First-principles data

compound, space group, method, remark, result
"LaAl0.5Sc0.5O3–Ba0.5Sr0.5GeO3 heterointerface, pseudomorphic on LaGaO3(001)", -, a dielectric-dependent hybrid with spin–orbit coupling, -, hole barrier from the first layer into the second -0.119 eV; computed first layer's gap 6.49 eV; computed second layer's gap 1.48 eV
YH2 (111) (Fm-3m)/SnO (001) (P4/nmm) interface, -, r²SCAN+rVV10, this method failed a lab check: work of separation, work of separation 0.515 J/m²
TiN (100) (Fm-3m)/GeTe (11-20) (R3m) interface, -, r²SCAN+rVV10, this method failed a lab check: work of separation, work of separation 0.887 J/m²
BaMoO3 (100) (Pm-3m)/W (110) (Im-3m) interface, -, r²SCAN+rVV10, -, work of separation 3.11 J/m²; shortest distance across 2.11 Å; contact potential -1.79 eV
Fd-3m LiGa(111) on C2/m Pt3Si(11-1), -, r²SCAN+rVV10, -, work of separation 2.41 J/m²; shortest distance across 2.45 Å; contact potential -2.42 eV
Ir3Mo on amorphous SiO2, -, r²SCAN, a learned potential made the glass, effective work function 4.71 eV; work function of the parted electrode 4.81 eV; unrelaxed work of separation 0.969 J/m²
P42/mnm IrO2(110) on Pm-3m BaSnO3(100), -, r²SCAN+rVV10, -, shortest distance across 1.98 Å; interface dipole 1.51 eV
"CaSnO3 (0001) (R-3)/Si (110) (Fd-3m) interface, coincidence cell 3", -, r²SCAN+rVV10, -, work of separation 0.305 J/m²; shortest distance across 3.01 Å; interface dipole -1.17 eV
Dy (10-10) (P63/mmc)/AgInSe2 (101) (I-42d) interface, -, r²SCAN+rVV10, -, shortest distance across 2.75 Å; interface dipole -1.68 eV
ZnInAsTe, R3m, r²SCAN, -, density 5.56 g/cm³; energy above competing phases 10 meV/atom; cohesive energy 2.72 eV/atom
GeSi7, P-43m, HSE06, -, computed band gap 0.96 eV
SrZrN2 (10-14) (R-3m)/Ge (110) (Fd-3m) interface, -, r²SCAN+rVV10, -, work of separation 1.14 J/m²; shortest distance across 1.97 Å; interface dipole -2.51 eV
Pm-3m VIr3(110) on P42/mnm TaO2(110), -, r²SCAN+rVV10, -, work of separation 2.84 J/m²; shortest distance across 1.86 Å; contact potential 0.878 eV
WC (10-10) (P-6m2)/Sc3InN (100) (Pm-3m) interface, -, r²SCAN+rVV10, -, work of separation 3.74 J/m²; shortest distance across 2.27 Å; contact potential 2.15 eV
ReSi on Si(110), -, r²SCAN with HSE06 band edges, -, electron barrier 0.562 eV; hole barrier 0.557 eV
Fe impurity in Cu at T = 600 K, -, r²SCAN, -, free energy of segregation to grain boundaries -0.144 eV; segregation energy at the deepest site -0.138 eV; volume added per dissolved atom 1.30 Å³
"CrB (021) (Cmcm)/Cu (111) (Fm-3m) interface, coincidence cell 4", -, r²SCAN+rVV10, -, work of separation 4.01 J/m²; shortest distance across 1.95 Å; contact potential 0.516 eV
CNTi2, R-3m, r²SCAN, -, magnetic moment 0.00 μB per atom
Fm-3m Au(111) on P2/c YTaO4(010), -, r²SCAN+rVV10, -, shortest distance across 2.57 Å; interface dipole 0.475 eV
SrPd2 (100) (Fd-3m)/Cr5B3 (001) (I4/mcm) interface, -, r²SCAN+rVV10, -, work of separation 3.21 J/m²; shortest distance across 2.44 Å; contact potential -0.568 eV
SiSe2 (110) (Ibam)/Ba2OTe (001) (P4/nmm) interface, -, r²SCAN+rVV10, -, work of separation 0.207 J/m²; shortest distance across 3.35 Å; interface dipole 0.0750 eV
CuScSe2, C2/m, r²SCAN+rVV10, -, work of adhesion to Ag(001) by r2SCAN+rVV10 0.78 J/m²; energy of the interface with Ag(001) by r2SCAN+rVV10 0.92 J/m²; wetting ratio with Ag(001) by r2SCAN+rVV10 0.30
ScF3 (110) (Pm-3m)/CuInS2 (110) (I-42d) interface, -, r²SCAN+rVV10, -, work of separation 1.13 J/m²; shortest distance across 2.17 Å; interface dipole 0.752 eV
P63/mmc NiSb(10-11) on F-43m InP(100), -, r²SCAN+rVV10, -, shortest distance across 2.20 Å
"InP (111)A (F-43m) with a BN (0001) (P63/mmc) overlayer, coincidence cell 3", -, r²SCAN+rVV10 with HSE06 band edges, -, valence offset (film less substrate) -2.01 eV; conduction offset (film less substrate) 2.12 eV
"Ba3SiO5 (001) (I4/mcm)/LaAlO3 (100) (Pm-3m) interface, coincidence cell 2", -, r²SCAN+rVV10, -, work of separation 2.82 J/m²; shortest distance across 1.94 Å; interface dipole -1.54 eV
MnAs (10-10) (P63/mmc)/BP (110) (F-43m) interface, -, r²SCAN+rVV10, this method failed a lab check: work of separation, work of separation 1.32 J/m²
BaCu2O2 (001) (I41/amd)/BaTiO3 (100) (P4mm) interface, -, r²SCAN+rVV10, -, work of separation 2.59 J/m²; shortest distance across 1.87 Å; interface dipole -2.34 eV
CuGaS2 (110) (I-42d) with a Sc4C3 (110) (I-43d) overlayer, -, r²SCAN+rVV10 with HSE06 band edges, -, valence offset (film less substrate) 0.672 eV; conduction offset (film less substrate) -0.542 eV
R-3m KLaO2(0001) on Fm-3m CaF2(111), -, r²SCAN+rVV10, -, work of separation 0.238 J/m²; shortest distance across 2.91 Å; interface dipole -0.195 eV
Al2O3 (0001) (R-3c)/InAs (111)A (F-43m) interface, -, r²SCAN+rVV10, -, work of separation 0.858 J/m²; shortest distance across 2.36 Å; interface dipole -0.532 eV
"Ti2AlC (0001) (P63/mmc)/HfO2 (101) (P42/nmc) interface, coincidence cell 2", -, r²SCAN+rVV10, -, shortest distance across 2.04 Å; interface dipole 1.39 eV